formula; space group; system; functional; third- to second-order force ratio F_3/F_2 in percent at classical thermal displacements; 100 × τ_4ph⁻¹/τ_total⁻¹ for heat-carrying modes; percent of lattice heat conduction due to interband phonon tunneling
ordered Mg0.5Cd0.5O; Cm; calculated at 300 K; r²SCAN; 21; 9; 1
ordered Sr0.2Ca0.8O; C2/m; calculated at 600 K; r²SCAN; 20; 12; 15